{"formula": "demicheleite-(Br) (BiSBr)", "sg": "Pnma", "case": "+1.2% uniaxial strain along [001]", "xc": "PBE+D4", "calculated energy gap [eV]": 1.89, "observed": "unstrained BiSBr (SbSI type, Pnma): band gap = 1.88 eV"}
{"formula": "silver indium telluride", "sg": "#160", "case": "(11-20) plane strained biaxially by +1.6%", "xc": "GGA-PBE", "calculated energy gap [eV]": 0.00, "observed": "unstrained AgInTe2 (I-42d): band gap = 1.0 eV (bulk)"}